rev-vdW-DF2 gives the reaction Ni(CH2CHCH2)2* → Ni(CH2CHCH2)(CH2CHCH)* + H* on Ni/Si-terminated NiSi(111) precovered with 5.2 I per nm² (1.16 nm² cell) (remark: the layer rearranges into a higher form than its reference, and a lower one may exist) a TS C···H distance (bond cleavage) of 1.53 Å, an imaginary frequency of the transition state (magnitude, rigid slab) of 900 cm-1, a net Bader charge of the adsorbate at the transition state of -1.54 e and a zero-point vibrational energy correction to the forward reaction barrier of -0.22 eV.

r2SCAN+rVV10 predicts that fluorinated monoclinic HfO2(-111) (restructured, F-bearing) after a surface uptake of 0.8 HF nm⁻² (1.31 nm² supercell) (remark: a rebuilt layer, which a real surface needn't reach) has a mean Bader charge before modification of surface Hf bonded to 1 F of the added atoms of 2.76 e, a mean Bader charge of surface Hf bonded to 1 added F, after modification of 2.80 e, an average length of intact back bonds to F and O before modification, for surface Hf that bonds to 1 added F of 2.137 Å and a mean bond distance ⟨r⟩ after surface treatment for the surviving backbonds to F and O of a surface Hf atom with 1 newly attached F of 2.158 Å.